Calculated properties

* Fe₂WO₆ (P4₂/mnm): r²SCAN maximum local moment m_max 3.84 μB, magnetic polarization J 0.00 T, min(E_non-FM) − E_FM -158 meV per magnetic atom
* Fe₅Sn (F4̄3m): r²SCAN maximum local moment m_max 2.99 μB, magnetic polarization J 1.83 T, unsigned degree of spin polarisation at E_F 26 %, min(E_non-FM) − E_FM 119 meV per magnetic atom